At the vdW-DF-cx level, a Pb_Pt center (next to 11 Fe and 1 Mn) in monoclinic MnFe8Pt3 [P2/m] (1/6 substitution) (remark: not the ground state) shows a density of states within about 0.4 eV of the Fermi energy of 1.202 states/eV per atom, a spin polarisation of the electronic states near the Fermi level of -24.74 %, a total magnetization of the cell of 48.09 Bohr magnetons and a maximum site-projected spin moment of 3.079 Bohr magnetons.
According to r2SCAN, cubic YPtPdIn [F-43m] has a mean atomic volume of 19 A^3/atom.
At the r²SCAN+rVV10 level, rhombohedral MnPdTe2 [R3m] shows a density of states within about 0.4 eV of the Fermi energy of 0.483 states/eV per atom, a spin polarisation of the electronic states near the Fermi level of 25.76 % and a maximum site-projected spin moment of 4.103 Bohr magnetons.
According to HSE06, a film with its surfaces parallel to the (11-20) planes of PtPdNi2 (~8 Å thick, outermost Pd replaced by Zn) has a density of states within about 0.2 eV of the Fermi energy of 0.310 states/eV per atom, a spin polarisation of the electronic states near the Fermi level of -33.22 % and a maximum site-projected spin moment of 1.202 Bohr magnetons.
At the HSE06 level, rhombohedral V2IrC [R3m] shows a density of states within about 0.2 eV of the Fermi energy of 0.260 states/eV per atom and an avg. Fermi velocity v_F of 4.778 10⁵ m/s.
At the r2SCAN level, monoclinic CuHgCo2S4 [P2/m] shows a mean atomic volume of 17 A^3/atom.
According to PBEsol+DMFT, tetragonal BaRhPdSb2 [P4/nmm] has a maximum long-time d-shell magnetic moment in the paramagnetic phase of 0.045 Bohr magnetons, a largest equal-time local magnetic moment of any d shell of 1.122 Bohr magnetons and a quasiparticle mass renormalisation of 1.047.
According to r2SCAN, a V_S⁰ center (next to 2 Cd and 2 Pb) in monoclinic PbCd5S3Se3 [Cm] (36 atoms per supercell) has a mean radial displacement of the defect's first coordination shell (positive outward) of -0.471 Å and a max. displacement of host atoms of 0.735 Å.
At the r²SCAN+SOC level, the (100) facet of monoclinic Au6Ag2Zn3 [C2/m] (9.2 Å thick layer) shows a vacuum work function of 4.6 eV.
According to HSE06, Mg2Si2PAs3 [P1] has a mean atomic volume of 23 A^3/atom.
At the r2SCAN level, tetragonal Mn5FeCo4 [P4/mmm] (remark: doubtful) shows a density of states within about 0.4 eV of the Fermi energy of 0.714 states/eV per atom, a spin polarisation of the electronic states near the Fermi level of 69.36 % and a maximum site-projected spin moment of 3.255 Bohr magnetons.
At the LDA level, orthorhombic Mg3HfZr2Ni3 [Amm2] shows a density of states within about 0.4 eV of the Fermi energy of 0.872 states/eV per atom.
At the r2SCAN level, C substituting for O in Ag5Pb2O6 [P-31m] (1 in 12) shows a length of lattice vector a of 5.950 Å, a unit cell dimension c of 6.431 Å, an average distance from the dopant site to its 4 nearest neighbors of 2.167 Å and a ΔV/V (per-atom volumes) of -0.679 %.
At the PET-OMat-S+D3(BJ) (machine-learned potential) level, trigonal Ga3Al19In2Sb24 [P3] (dopants on mutually distant sites) shows a pair interaction energy (negative = attractive) of -0.004 eV.
According to PBEsol, TaMn4Cd [F-43m] has a length of lattice vector a of 6.749 Å, a ρ of 11.09 g/cm3, an avg. NN distance r_NN of 2.513 Å and a mean Mn–neighbor distance (6 nearest neighbors) of 2.386 Å.
According to HSE06, wolframite-type gallium niobate has a calculated maximum gap around the Fermi energy of 4.752 eV and a calculated energy gap between occupied and unoccupied states of 4.752 eV.
At the HSE06 level, the (110) facet of tetragonal MgW4Ir5 [P4/mmm] (5.9 Å thick layer) (remark: doubtful) shows a density of states within about 0.2 eV of the Fermi energy of 0.513 states/eV per atom.
At the PBEsol level, the (0001) facet of hexagonal Au3Ag [P6_3/mmc] (9.6 Å thick layer) shows an E_surf of 1.0 J/m^2.
At the r2SCAN level, the (001) facet of orthorhombic CrGe2 [Pnma] (12.3 Å thick layer) (remark: doubtful: this method may have relaxed the cell to another structure than the given one) shows a density of states within about 0.2 eV of the Fermi energy of 0.379 states/eV per atom and a spin polarisation of the electronic states near the Fermi level of 18.47 %.
According to PET-OMat-S (machine-learned potential), an Ir_Pt center (next to 8 Pt and 4 Zn) in tetragonal Pt5Pd2Zn [I4/mmm] (1/25 substitution) has a ΔE_sub of 0.4 eV.
Measurements on Ta (Im-3m) find a refractive index of 2.1 (at 590 nm). According to SCAN, bcc tantalum has a reflectance at 589 nm of 52.71 %, an index of refraction at 589 nm of 1.846, an absorption index k at 589 nm of 2.741, an index of refraction at 193 nm of 1.399 and an absorption index k at 193 nm of 3.549.
According to r2SCAN, Cd substituting for Mg in MgLaPt [P4/nmm] (1 in 8) has a length of lattice vector a of 4.238 Å, a unit cell dimension c of 7.898 Å, an average distance from the dopant site to its 8 nearest neighbors of 2.955 Å and a ΔV/V (per-atom volumes) of 0.269 %.
At the AM05 level, a Se_O center (next to 2 Ba and 4 Sr) in monoclinic ordered Ba0.2Sr0.8O [C2/m] (doped with 10% selenium) shows a calculated maximum gap around the Fermi energy of 2.759 eV and a calculated energy gap between occupied and unoccupied states of 2.759 eV.
At the HISS level, a V_In⁰ center in tetragonal RhPd2In4 [I4/mmm] (28 atoms per supercell) shows a density of states within about 0.4 eV of the Fermi energy of 0.352 states/eV per atom.
At the r2SCAN level, the (110) facet of tetragonal YAg8 [I4/mmm] (18.6 Å thick layer) shows an E_surf of 0.9 J/m^2.
At the WC level, rhombohedral LaAlS3 [R-3c] (remark: doubtful: the cell is unstable against strain in DFT) shows an incompressibility of 88 GPa.
According to r2SCAN, the (110) facet of tetragonal W3RuIr2 [P4/mmm] (7.8 Å thick layer) has an avg. NN distance r_NN of 2.642 Å, an extent of the slab's atomic coordinates along the surface normal of 5.865 Å and a shortest interatomic distance d_min of 2.601 Å.
According to HISS+SOC, KZrTe2 [R3m] has a density of states within about 0.2 eV of the Fermi energy of 0.492 states/eV per atom and an avg. Fermi velocity v_F of 4.669 10⁵ m/s.
According to HSE06, monoclinic In3GaAl8As12 [Cm] has a calculated energy band gap of 2.0 eV.
At the PBEsol+DMFT level, cubic Cr4SnS8 [F-43m] shows a maximum long-time d-shell magnetic moment in the paramagnetic phase of 3.066 Bohr magnetons and a largest equal-time local magnetic moment of any d shell of 3.290 Bohr magnetons.
According to TASK, a two-dimensional (2D) nanosheet of ordered MoTe0.25Se0.5S1.25 (remark: doubtful) has an electron affinity χ of 3.7 eV.
According to HSE06, a Zn_Pt center in tetragonal Mg5Rh4Pt [P4/mmm] (1/4 substitution) has a density of states within about 0.4 eV of the Fermi energy of 0.315 states/eV per atom.